DFT results

Within PET-MAD, by classical dynamics, Na2S (Pnma) (element: Na, temperature: 600, vacancies: 2) is found to have a log10 of Na's tracer diffusion coefficient (or its upper limit) at 600 K with 2% of its sites empty, in dynamics under a universal potential of -5.93 cm²/s and a log10 of Na's ionic conductivity (or its upper limit) at 600 K with 2% of its sites empty, in dynamics under a universal potential of -0.82 S/cm.